First-principles data

| Formula | Space group | Functional | Result |
|---|---|---|---|
| KHf$_2$(PO$_4$)$_3$ | R$\bar{3}$c, No. 167 | DFT (r2SCAN) | smallest cell that fits 4H-SiC(0001) within 2% 205 Å² |
| ZnBe$_2$S$_3$ | Fdd2, No. 43 | DFT (r2SCAN) | smallest cell that fits 4H-SiC(0001) within 2% 180 Å²; strain at the best simple match to 4H-SiC(0001) 13.9 % |